First-principles data

formula, symmetry, case, functional, result, observed
Au3Sb, P-6m2, -, DFT (r2SCAN), N(E) within ~0.2 eV of E_F 0.343 states/eV per atom, -
TiNi, P4/nmm, -, DFT-PBEsol, N(E) within ~0.2 eV of E_F 1.170 states/eV per atom, -
rock-salt GeC, Fm-3m, -, DFT (r2SCAN), N(E) within ~0.2 eV of E_F 0.395 states/eV per atom; average band velocity magnitude at E_F 7.152 10⁵ m/s, -
LaB2, I4/mmm, -, PW91, N(E) within ~0.2 eV of E_F 0.559 states/eV per atom; average band velocity magnitude at E_F 5.225 10⁵ m/s, -
MnCoNi2B2, Fmm2, -, DFT-PBE, N(E) within ~0.2 eV of E_F 0.829 states/eV per atom; near-E_F spin polarization -5.30 %; largest single-site spin moment (m_max) 1.807 Bohr magnetons, -
Cu3Fe, Fm-3m, -, AM05, N(E) within ~0.2 eV of E_F 0.559 states/eV per atom; average band velocity magnitude at E_F 4.231 10⁵ m/s; near-E_F spin polarization -45.50 %; largest single-site spin moment (m_max) 2.712 Bohr magnetons, -
KPdIn, F-43m, -, PBE+SOC, N(E) within ~0.2 eV of E_F 0.529 states/eV per atom, -
Rh, Fm-3m, -, DFT-PBE, N(E) within ~0.2 eV of E_F 1.365 states/eV per atom; average band velocity magnitude at E_F 5.881 10⁵ m/s; G_VRH 153.6 GPa; E_Hill 384.5 GPa; C11 412.1 GPa; C12 180.7 GPa, "shear modulus = 150 GPa (fcc, 293 K), Young's modulus = 386 GPa (293 K, 99% purity), C11 = 413 GPa (fcc, 300 K), C12 = 194 GPa (fcc, 300 K)"
AuSn8Sb, C222, -, vdW-DF-cx, N(E) within ~0.2 eV of E_F 0.466 states/eV per atom, -
WMo2C3, P-6m2, at 9 GPa, DFT (r2SCAN), N(E) within ~0.2 eV of E_F 0.175 states/eV per atom, -
SrCuO2, Cmcm, -, DFT (r2SCAN), N(E) within ~0.2 eV of E_F 0.166 states/eV per atom, -
WSiC2, P63mc, -, DFT-PBE, N(E) within ~0.2 eV of E_F 0.456 states/eV per atom, -